Calculations on CuNiRh (#99) with HISS (remark: doubtful) yield an atomic volume of 13 Å3/atom.